Calculated properties

Formula & Case & Theory & Remark & Result \\
\hline
addition of H$_2$O to aqueous [B(OH)$_3$] with loss of H⁺ to form [B(OH)$_4$]⁻ & - & ωB97M-V/SMD//B3LYP-D4 with 12 explicit outer waters & this method missed its lab check; the method's mean absolute error on like measurements is 1.6 log units & pKa at 25 °C 7.5; standard Gibbs energy of reaction at 25 °C 42.6 kJ/mol \\
the aqueous equilibrium [Mn(NH2OH)(H2O)5]²⁺ ⇌ [Mn(NH2OH)(OH)(H2O)4]⁺ + H⁺ & ligand, in any protonation state: hydroxylamine & PBE0-D3(BJ)/SMD//B3LYP-D4 with no outer waters and a literature proton hydration energy & the same calculation in ωB97M-V/SMD missed its lab check; the method's mean absolute error on like measurements is 4.1 log units & pKa at 25 °C 8.3 \\
acid ionization reaction C$_2$H$_3$O$_2$S⁻(aq) ⇌ H⁺(aq) + C$_2$H$_2$O$_2$S²⁻(aq) & ligand, in any protonation state: thioglycolate & r2SCAN-D4/SMD//B3LYP-D4 with no outer waters and a literature proton hydration energy & the same calculation in ωB97M-V/SMD missed its lab check; the method's mean absolute error on like measurements is 3.4 log units & pKa at 25 °C 20.5 \\
the aqueous equilibrium [Ge(C3H2O4)(OH)3(H2O)]⁻ ⇌ [Ge(C3H2O4)(OH)4]²⁻ + H⁺ & ligand, in any protonation state: malonate & PBE0-D3(BJ)/SMD//B3LYP-D4 with 12 explicit outer waters & the same calculation in ωB97M-V/SMD missed its lab check; the method's mean absolute error on like measurements is 2.2 log units; a species often fell apart among outer waters & pKa at 25 °C 5.2 \\
[Pd(H$_2$O)$_4$]2+ = [Pd(OH)(H$_2$O)$_3$]+ + H+ (aqueous) & - & ωB97M-V/SMD//B3LYP-D4 with 12 explicit outer waters & this method missed its lab check; the method's mean absolute error on like measurements is 1.6 log units; a structure keeps a stray imaginary mode & pKa at 25 °C 2.6; standard Gibbs energy of reaction at 25 °C 14.8 kJ/mol \\
loss of H⁺ and H$_2$O from [Sn(OH)(H$_2$O)$_3$]⁺ to give [Sn(OH)$_2$(H$_2$O)] in water & - & LC-ωPBE-D3(BJ)/SMD//B3LYP-D4 with no outer waters and a literature proton hydration energy & the same calculation in ωB97M-V/SMD missed its lab check; the method's mean absolute error on like measurements is 4.1 log units & pKa at 25 °C 3.2 \\
aqueous acid–base equilibrium [TaF(OH)$_4$(H$_2$O)] ⇌ H⁺ + [TaF(OH)$_5$]⁻ & - & r2SCAN-D4/SMD//B3LYP-D4 with no outer waters and a literature proton hydration energy & the same calculation in ωB97M-V/SMD missed its lab check; the method's mean absolute error on like measurements is 4.0 log units & pKa at 25 °C 5.3 \\
aqueous acid–base equilibrium [InCl$_3$(H$_2$O)$_3$] ⇌ H⁺ + [InCl$_3$(OH)(H$_2$O)$_2$]⁻ & - & r2SCAN-D4/SMD//B3LYP-D4 with no outer waters and a literature proton hydration energy & the same calculation in ωB97M-V/SMD missed its lab check; the method's mean absolute error on like measurements is 4.0 log units & pKa at 25 °C 6.3 \\
solution-phase equilibrium [Ga(C$_2$HO$_4$)(H$_2$O)$_5$]²⁺ ⇌ [Ga(C$_2$O$_4$)(H$_2$O)$_4$]⁺ + H⁺ + H$_2$O (solvent: water) & ligand, in any protonation state: oxalate & ωB97M-V/SMD//B3LYP-D4 with 12 explicit outer waters & this method missed its lab check; the method's mean absolute error on like measurements is 1.6 log units & pKa at 25 °C -3.8; standard Gibbs energy of reaction at 25 °C -21.9 kJ/mol \\
the aqueous equilibrium [Fe(C2H5NO2)(OH)(H2O)4]²⁺ ⇌ [Fe(C2H4NO2)(OH)(H2O)3]⁺ + H2O + H⁺ & ligand, in any protonation state: glycinate & ωB97M-V/SMD//B3LYP-D4 with 12 explicit outer waters & this method missed its lab check; the method's mean absolute error on like measurements is 1.6 log units & pKa at 25 °C 1.8; standard Gibbs energy of reaction at 25 °C 10.0 kJ/mol \\
the aqueous equilibrium [VO(OH)(H2O)4]²⁺ ⇌ [VO2(H2O)4]⁺ + H⁺ & - & r2SCAN-D4/SMD//B3LYP-D4 with 12 explicit outer waters & the same calculation in ωB97M-V/SMD missed its lab check; the method's mean absolute error on like measurements is 2.6 log units & pKa at 25 °C -3.6 \\
the aqueous equilibrium [SeO3(OH)]⁻ ⇌ [SeO4]²⁻ + H⁺ & - & r2SCAN-D4/SMD//B3LYP-D4 with no outer waters and a literature proton hydration energy & the same calculation in ωB97M-V/SMD missed its lab check; the method's mean absolute error on like measurements is 4.0 log units & pKa at 25 °C 6.1 \\
acid dissociation [MoO$_2$(C$_2$H$_3$O$_2$)(OH)(H$_2$O)$_2$] ⇌ [MoO$_3$(C$_2$H$_3$O$_2$)]⁻ + H⁺ + 2 H$_2$O in water & ligand, in any protonation state: acetate & ωB97M-V/C-PCM//B3LYP-D4 with no outer waters and a literature proton hydration energy & the same calculation in ωB97M-V/SMD missed its lab check & pKa at 25 °C -1.1 \\
the aqueous equilibrium [Se(OH)3]⁺ ⇌ [SeO(OH)2] + H⁺ & - & PBE0-D3(BJ)/SMD//B3LYP-D4 with no outer waters and a literature proton hydration energy & the same calculation in ωB97M-V/SMD missed its lab check; the method's mean absolute error on like measurements is 4.1 log units & pKa at 25 °C -7.0 \\
the aqueous equilibrium C4H6O4 ⇌ C4H5O4⁻ + H⁺ & ligand, in any protonation state: succinate & PBE0-D3(BJ)/SMD//B3LYP-D4 with 12 explicit outer waters & the method's mean absolute error on like measurements is 1.6 log units & pKa at 25 °C 4.1 \\
the aqueous equilibrium [Sr(H2O)9]²⁺ ⇌ [Sr(OH)(H2O)7]⁺ + H2O + H⁺ & - & ωB97M-V/SMD//B3LYP-D4 with no outer waters and a literature proton hydration energy & this method missed its lab check; the method's mean absolute error on like measurements is 4.1 log units & pKa at 25 °C 14.8; standard Gibbs energy of reaction at 25 °C 84.4 kJ/mol \\